DFT results

monoclinic Cr2CoIrC in C2/m, No. 12
functional: r²SCAN
remark: doubtful: it includes the strain energy of another functional's geometry
ΔH_mix relative to Cr2Ir2C (R-3m) and Cr2Co2C (R-3m): 39.56 meV per atom